At the rev-vdW-DF2 level, Mo(cyclo[CCHCHCHCHCH])(CO)3 adsorbed on Mo(110) precovered with 11.4 O per nm² (A = 1.75 nm²) (remark: the layer has a lower arrangement that the search missed) shows a shortest bond from adsorbate Mo to surface Mo of 2.72 angstrom, a closest C(ads)–Mo(surf) contact of 2.39 angstrom, a maximum Mo-C bond length within the adsorbate of 2.40 angstrom, a maximum C-C bond length within the adsorbate of 1.43 angstrom and a maximum C-O bond length within the adsorbate of 1.16 angstrom.